## chalcopyrite ZnSiSb2, (101) surface
r2SCAN+rVV10 results
ionization potential: 4.60 eV

## chalcopyrite cadmium tin arsenide, (110) surface
r2SCAN+rVV10 results
ionization potential: 5.18 eV

## monoclinic manganese thiochromite (MnCr2S4) [C2/m, No. 12], (001) surface
r2SCAN results
ionization potential: 5.58 eV

## orthorhombic lead dioxide (PbO2) [Pnma, No. 62], (101) surface
r2SCAN results
ionization potential: 8.07 eV

## hexagonal AgBaP [P63/mmc, No. 194], (10-12) surface
r2SCAN+rVV10 results
ionization potential: 3.09 eV

## cubic AlIn3O6 [Ia-3, No. 206], (111) surface
r2SCAN results
ionization potential: 6.21 eV

## triclinic RaP8 [P-1, No. 2], (100) surface
r2SCAN results
ionization potential: 4.64 eV

## Ruddlesden–Popper Zr2Ba3O7, (001) surface
r2SCAN+rVV10 results
ionization potential: 4.10 eV

## tetragonal InCd2AgS4 [I-42m, No. 121], (102) surface
r2SCAN+rVV10 results
ionization potential: 6.00 eV

## Y3RuO6 [R-3], (0001) surface
r2SCAN results
ionization potential: 4.05 eV

## ullmannite-type IrBiSe, (210) surface
r2SCAN results
ionization potential: 4.66 eV

## tetragonal silver tetrachloroaluminate (AgAlCl4) [I-4, No. 82], (100) surface
r2SCAN+rVV10 results
ionization potential: 7.74 eV

## γ-manganese selenide, (10-10) surface
r2SCAN results
ionization potential: 5.64 eV

## Au2GeF8 [P-1], (01-1) surface
r2SCAN+rVV10 results
ionization potential: 9.05 eV

## rhombohedral In2Mg3Se6 [R-3m, No. 166], (0001) surface
r2SCAN+rVV10 results
ionization potential: 5.47 eV

## monoclinic Sr2CaB2O6 [C2/m, No. 12], (11-2) surface
r2SCAN results
ionization potential: 5.00 eV

## monoclinic silver carbonate, (10-1) surface
r2SCAN+rVV10 results
ionization potential: 4.95 eV

## monoclinic BeZnGe2N4 [Pc, No. 7], (010) surface
r2SCAN results
ionization potential: 5.65 eV

## NaNbO(P2O7) [P21/c], (001) surface
r2SCAN results
ionization potential: 7.48 eV

## tetragonal InZn2LiS4 [I-42m, No. 121], (102) surface
r2SCAN+rVV10 results
ionization potential: 6.15 eV

## tetragonal Hf3Ba4O10 [I4/mmm, No. 139], (001) surface
r2SCAN results
ionization potential: 4.00 eV

## triclinic Cr8O21 [P-1, No. 2], (012) surface
r2SCAN+U results
ionization potential: 7.68 eV

## rhombohedral AgNdO2 [R-3m, No. 166], (01-12) surface
r2SCAN results
remark: 4f levels left out
ionization potential: 5.09 eV

## rock salt cadmium sulfide, (100) surface
r2SCAN+rVV10 results
ionization potential: 5.40 eV
lab value: CdS (phase not stated): ionisation energy 7.26 eV (photothreshold)